{"compound": "cobalt disilicide (CoSi2)", "space_group": "No. 140", "method": "optB88-vdW", "lowest zone-centre optic mode frequency (negative when imaginary) [cm⁻¹]": 174.2}
{"compound": "Ga3B2As4Sb", "space_group": "No. 44", "method": "WC", "average volume per atom [A^3/atom]": 20.2}
{"compound": "TaCuSe2", "space_group": "No. 186", "method": "PBEsol", "average DOS within approximately ±0.2 eV of the Fermi level [states/eV per atom]": 0.060}
{"compound": "CaTl2O2", "space_group": "No. 166", "method": "LDA", "E_form [eV per atom]": -1.78}
{"compound": "PdNb2S4Se2", "space_group": "No. 12", "method": "rVV10", "lowest zone-centre optic mode frequency (negative when imaginary) [cm⁻¹]": 73.04}
{"compound": "InGa3AlN5", "space_group": "R3m", "system": "-0.8% biaxial strain in the (0001) plane", "method": "PBEsol", "lowest zone-centre optic mode frequency (negative when imaginary) [cm⁻¹]": 66.19}
{"compound": "Pd4Mo", "space_group": "R-3m", "method": "LAK", "average volume per atom [A^3/atom]": 16.1}
{"compound": "Ba2BeN2", "space_group": "No. 139", "system": "uniaxial strain ε = -1.5% along [100]", "method": "r2SCAN", "remark": "without LO-TO splitting", "highest-frequency Γ mode without LO–TO splitting [cm⁻¹]": 1197}
{"compound": "InGaPSb", "space_group": "No. 156", "method": "r2SCAN+D3(BJ)", "calculated smallest direct gap [eV]": 0.389}
{"compound": "Sn3GeSi2", "space_group": "No. 44", "method": "r2SCAN", "lowest zone-centre optic mode frequency (negative when imaginary) [cm⁻¹]": 50.63}
{"compound": "Ba2Mg2As2O", "space_group": "No. 139", "method": "PBEsol", "bulk modulus [GPa]": 45}
{"compound": "K2YBiS4", "space_group": "No. 10", "method": "r2SCAN", "average volume per atom [A^3/atom]": 26.6}